First-principles data

Crystal; Case; Functional; Remark; Result
polar orthorhombic (Pca21) HfO2 with Ce on 6.25% of the cation sites; stress-free, one quasi-random Hf30Ce2O64 cell, uniform polarization reversal with the polar and spacer layers swapping roles; DFT-LDA; "not checked against measurements; another path to the same state is lower"; energy barrier for polarization reversal 126.0 meV per formula unit
an O vacancy near the interface of amorphous HfO2 on amorphous SiO2; 2.7 Å into the amorphous HfO2 from interface 1, at a site bonded to 3 Hf, Fermi level at the VBM of amorphous HfO2, against O2 molecules; HISS; "one site in one model; not checked against measurements"; ΔHf (q = 0) 7.02 eV